Formula & Symmetry & System & Method & Remark & Result \\
\hline
IGZO & R3m & sodium incorporated on the zinc sublattice, ordered host, 1×10²⁰ defects per cm³ in charge state -1, excluding free-carrier scattering & r2SCAN + T-matrix and Boltzmann transport & this method missed its lab check on dopants that give free carriers; the defect's scattering is probably a little low; the change in the bonds probably reaches beyond the atoms calculated; the real, disordered material conducts heat much less well & lattice thermal conductivity along the c axis at 300 K 16.3 W m⁻¹ K⁻¹ \\
3C-SiC & F-43m & Fe on Si's site, charge +2, 2 unpaired electrons, no free-carrier scattering, 1e20 defects/cm³ & r2SCAN + T-matrix and Boltzmann transport & this method missed its lab check on dopants that give free carriers; leaves out scattering by the defect's spin or reorientation; may not be converged in the phonon mesh & lattice thermal conductivity at 300 K with defect scattering from the mass difference only 323 W m⁻¹ K⁻¹ \\